DFT results

With r2SCAN+rVV10, we obtain for the etch step (*O)3SiF + HF(g) + H2O(g) → (*O)2SiF2 + *OH + H2O(g) (HF breaking the Si-O back bond, with H2O as the proton's relay) on α-quartz SiO2(10-10) with 7.6 vicinal silanols per nm² (A = 1.31 nm² per surface cell) (remark: the reference surface relaxed to a lower form) a Bader charge of the reacting Si atom at the transition state of 3.38 e and a Bader charge of the reacting F atom at the transition state of -0.82 e.
Calculations on the reaction CoCp(CO)2 → CoC7H5O2* (in which the surface's Si-N bond parts; CoCp(CO)2 = dicarbonyl(cyclopentadienyl)cobalt) on a-Si<sub>3</sub>N<sub>4</sub> surface bearing 4.3 NH<sub>2</sub> groups and 4.3 NH groups per nm² (slab cell with a surface area of 1.16 nm²) with r2SCAN+rVV10 (remark: one patch of a glass that a learned potential made; the slab has a lower form) yield a Bader charge of the reacting Si atom at the transition state of 3.15 e, a Bader charge of the reacting N atom at the transition state of -1.69 e, a Bader charge of the reacting C atom at the transition state of 0.92 e and a Bader charge of the reacting O atom at the transition state of -1.26 e.